{"compound": "oxygen vacancy, low-density amorphous InGaZnO4, 4.75 g/cc", "system": "168-atom model no. 4, E_F = E_CBM, chemical potential from ½O2", "method": "HISS", "remark": "a learned potential made the glass; not checked against measurements; corrected for the glass's own relaxation", "sum of the lowest formation energy and the long-range migration barrier, charge +2 [eV]": 5.12}